According to r2SCAN meta-GGA, FrTl2TaO4 (space group I-42m) has a mean electron mass of 0.44 electron masses. At the DFT (PBEsol) level, Cd2Zn4S3Se3 (space group P3m1) shows a mean electron mass of 0.11 electron masses.